Formula	Space group	System	Functional	Result
monoclinic ordered PbS0.4Se0.2Te0.4(010) surface	C2/m, No. 12	film thickness 8.7 Å	GAM	EA 3.41 eV
tetragonal HfSc7As4	I-42m, No. 121	-	SevenNet-0 (machine-learned potential)	V/N 20.5 Å³/atom
orthorhombic LaLuTa2N4O2	Fmm2, No. 42	-	MS1	electron effective mass m* 0.45 mₑ
tetragonal MgPd3Au12	P4/mmm, No. 123	Pt replacing Pd (Pt_Pd) (site 2 of 2), 1 out of 6	optPBE-vdW	mean density of states in a window of roughly ±0.4 eV centred on E_F 0.343 states/eV per atom